Simulation summary

MnMoNbZr₃Ge₃ (space group Pmn2₁, #31), (010) surface plane / r²SCAN / surface energy 1.82 J/m²
ordered In₀.₅Ga₀.₅As (space group Pmn2₁, #31), (122) surface plane / r2SCAN+rVV10 / surface energy 0.75 J/m²
W₅TaTi₄N₁₀ (space group Cm, #8), (113̄) surface plane / r²SCAN / surface energy 2.78 J/m²
Sc2O3 (space group C2/m), (100) surface, another cut / r2SCAN+rVV10 / surface energy 1.49 J/m²
Ag₂ScLi (space group Fm3̄m, #225), (110) surface plane / r²SCAN / surface energy 1.00 J/m²
Li2Mo2O7 (space group C2/c), (001) surface / r2SCAN+U+rVV10 / surface energy 0.45 J/m²
ZnBeGe₂As₄ (space group P4̄2c, #112), (112) surface plane / r²SCAN / surface energy 0.93 J/m²
SrLi₂SiO₄ (space group Ama2, #40), (100) surface plane / r²SCAN / surface energy 0.86 J/m²
OsRe₃ScHo (space group P6₃mc, #186), (112̄3) surface plane / r²SCAN / surface energy 2.69 J/m²
ZnPt₁₄Ge (space group R3m, #160), (011̄2) surface plane / r²SCAN / surface energy 1.52 J/m²
AlOs₂Fe₂Ti₂Sb (space group P4̄m2, #115), (101) surface plane, nonmagnetic calculation / r²SCAN (remark: may be polar) / surface energy 2.78 J/m²
Al₅NiCo₃Mn (space group R3m, #160), (112̄3) surface plane / r²SCAN / surface energy 2.10 J/m²
Hf₄CN (space group R3̄m, #166), (011̄2) surface plane / r²SCAN / surface energy 2.22 J/m²
Ga₂RhMg (space group Cmcm, #63), (010) surface plane / r²SCAN / surface energy 1.13 J/m²
Al₂Re₃B (space group P4₁32, #213), (210) surface plane / r²SCAN / surface energy 2.12 J/m²
GaTlI₄ (space group P2₁/c, #14), (110) surface plane / r2SCAN+rVV10 / surface energy 0.14 J/m²